We ran r2SCAN meta-GGA on orthorhombic Mn₂C (No. 58) and found that its DOS near EF (about ±0.2 eV) is 0.444 states/eV per atom, its spin polarization near EF is -13.65 % and its largest single-site spin moment (m_max) is 2.761 μ_B. When triclinic C₆H₁₈N₈O₆Te₂ (No. 2) is calculated with rVV10 (remark: without LO-TO splitting), the ω_max(Γ) is 3421 1/cm.